First-principles data

ZrSnS4 (zirconium tin sulfide) in P21, monoclinic / PBEsol / formation energy from the elements: -0.90 eV/atom
SrSnF6 (strontium tin fluoride) in Fm-3m, cubic, (001) face, 17.5 Å thick / SevenNet-l3i5 (machine-learned potential) / surface formation energy: 0.31 J/m²
Cs2TeCl4Br2 (101) in I4/mmm, tetragonal, 12.2 Å thick / HSE06 / ⟨dNN⟩: 2.837 Å / film thickness t from the outermost nuclear positions: 9.650 Å / closest atom–atom distance: 2.529 Å
ReAl12 in Im-3, (001) surface, 3.7 Å film / PBEsol / DOS near EF (about ±0.2 eV): 0.576 states/eV per atom
KNaLiRhH6 in F-43m, cubic / LDA / B0: 41 GPa
MgCd7Si4 in P-43m / PBEsol (remark: doubtful) / refractive index at 589 nm: 4.575 / 589 nm extinction coefficient: 3.870 / refractive index at 193 nm: 0.427
CuCoCl3Br in P1, triclinic / PBEsol / B0: 7 GPa
TaMn5Al4 intermetallic in P4/mmm, tetragonal, Cu-on-Mn substitution (Cu_{Mn}) (site 2 of 3), site fraction 1/20 / PBEsol / DOS near EF (about ±0.4 eV): 0.848 states/eV per atom / spin polarization P close to the Fermi level: -59.40 % / net magnetic moment of the simulation cell (spin only): 27.08 μ_B / largest single-site spin moment (m_max): 2.221 μ_B
CsLiI2 (cesium lithium iodide) in P4/nmm, tetragonal / PBEsol / lowest zone-center optical phonon frequency (negative if imaginary): 20.23 cm-1
MgScPtAu intermetallic in F-43m, cubic / HSE06 (remark: doubtful: it includes the strain energy of another functional's geometry) / formation energy from the elements: -0.96 eV/atom
InGa3N3As (010) in Cm, monoclinic, 8.7 Å thick / optB88-vdW / computed VBM–CBM gap: 0.22 eV
Zr2ZnN (zirconium zinc nitride) in R-3m, rhombohedral, Sn-on-Zr substitution (Sn_{Zr}), site fraction 1/14 / r²SCAN-L (remark: doubtful: it includes the strain energy of another functional's geometry) / ΔE_sub: 1.82 eV